AgAlSe2 [P-4m2], +1.5% biaxial strain in the (001) plane by PET-OMAD-S (machine-learned potential) -> mean lattice thermal conductivity at 300 K 2.093 W/(m K), lattice thermal conductivity across the c axis at 300 K 2.436 W/(m K), lattice thermal conductivity along the c axis at 300 K 1.406 W/(m K), mean lattice thermal conductivity at 300 K with a single isotope of each element 2.106 W/(m K)